[HSE06 on r²SCAN geometries] InGaZnO4 in the amorphous phase, Zn atom (bonded to 4 O; 2.78 Å from the defect) at an O vacancy holding one H (charge +1; as H on metal; the missing O was bonded to 1 Ga and 2 Zn; nearest metals Zn at 1.9 Å, Zn at 2.1 Å, Ga at 2.1 Å, Zn at 2.8 Å and In at 3.3 Å) (remark: such values missed their lab check; a learned potential made the glass; includes a lasting rearrangement of the glass): C_Q(⁶⁷Zn) = 8.5 MHz